r2SCAN with semicore states gives a Zn atom (bonded to 4 O at 1.89 to 2.06 Å) in amorphous InGaZnO4 of low density (5.53 g/cm³) (defect-free, quenched sample 3) (remark: such values missed their lab check; a learned potential made the glass) a QCC C_Q for Zn-67 of -26.7 MHz.